Computed values

With MACE-MPA-0 (machine-learned potential), we obtain for MgY2MnB in P4/mmm an elastic stiffness constant C44 of 30.43 GPa, a Hill-averaged Poisson ratio of 0.233, a polycrystalline longitudinal elastic wave velocity vl of 4.356 km s⁻¹, a transverse elastic wave velocity in the polycrystal of 2.570 km s⁻¹ and a Debye characteristic temperature from elastic data of 307.4 K.
With DFT-PBEsol, we obtain for RbGeVCl6(11-20) surface in P312 (9.8 Å thick film) an average nearest-neighbor distance ⟨dNN⟩ of 2.407 angstrom, a slab thickness d between the centres of the outermost atoms of 9.699 angstrom and a shortest interatomic contact of 2.196 angstrom.
With r2SCAN+D3(BJ), we obtain for a 2D sheet of Ga2SeS in Pm (2 ML) an ionization potential of 5.9 eV.
Calculations on Ti2Ru4SnGe in P4/mmm with DFT-HSE06 yield a computed energy gap of 0.7 eV.
Calculations on ZrIr(001) surface in Cmcm (8.6 Å thick film) with DFT-PBEsol yield a vacuum work function of 4.2 eV.
Calculations on Zr2SiGeO8 in I-4m2 with rigid-ion Morse (force field) yield a Voigt–Reuss–Hill shear modulus of 97.82 GPa, a modulus of elasticity (Hill average) of 258.9 GPa, an energy relative to the composition-weighted average of ZrSiO4 and ZrGeO4 in their I41/amd forms of 5.702 meV/atom, a Hill-averaged Poisson ratio of 0.323, a polycrystalline longitudinal elastic wave velocity vl of 8.651 km s⁻¹ and a transverse elastic wave velocity in the polycrystal of 4.421 km s⁻¹.
With DFT-HSE06, we obtain for Ag2Cu7(11-20) surface in R-3 (6.8 Å thick film) (remark: doubtful: it includes the strain energy of another functional's geometry) a surface energy γ of 1.2 J/m^2.
Calculations on P on the Te site (P_Te) (next to 1 Cd and 3 Zn) in CdZnSeTe in Pm (site fraction 1/8) with DFT-r2SCAN yield a cell length a of 7.027 angstrom, a b-axis length of 4.219 angstrom, a unit-cell edge length c of 7.524 angstrom, an average distance from the dopant site to its 4 nearest neighbors of 2.371 angstrom and a volume change per atom of -2.478 %.
Calculations on the (100) surface of CaNiGe in P4/nmm (8.3 Å film) with SevenNet-0 (machine-learned potential) yield a surface energy γ of 0.7 J/m^2.
With PBEsol+DMFT, we obtain for Mg substituting for Mn in MnPdCu4 in F-43m (1 in 4) a largest long-lived d-shell local moment in the paramagnetic state of 3.836 μ_B and a largest instantaneous d-shell magnetic moment of 3.921 μ_B.
Calculations on CuInO3(11-20) surface in R3m (6.8 Å thick film) with DFT-r2SCAN (remark: doubtful: the reference from which the result counts may be unsound) yield a surface energy γ of 1.1 J/m^2.
With DFT-r2SCAN, we obtain for Ge on the Al site (Ge_Al) (site 1 of 2) in In2Ga3Al2P7 in R3m (with 16.7% germanium) a cell length a of 3.960 angstrom, a unit-cell edge length c of 67.77 angstrom, an average distance from the dopant site to its 4 nearest neighbors of 2.443 angstrom and a volume change per atom of 0.236 %.
With DFT-PBEsol, we obtain for a (11-20) surface slab of rubidium hexafluororuthenate(V) (approx. thickness 8 Å, Cl instead of the outermost F) a maximum spin magnetic moment on a single atom of 1.612 μ_B.
With DFT-PBEsol, we obtain for a neutral Fr vacancy defect (Vac_Fr) in Fr2HgF6 in Fm-3m (36-atom cell, chemical potentials of the pure elements) an E_f of 5.8 eV.
With DFT-HSE06, we obtain for a 2D sheet of Ti2MnTe6 in C2/m (2 ML) a net magnetic moment μ of 0.4 Bohr magnetons per atom.
Calculations on hexagonal TbH3O3(0001) surface in P63/m (3.5 Å thick film) with DFT-r2SCAN (remark: doubtful: the run may have ended in a false, metastable or unconverged electronic or spin state) yield a surface energy γ of 0.5 J/m^2.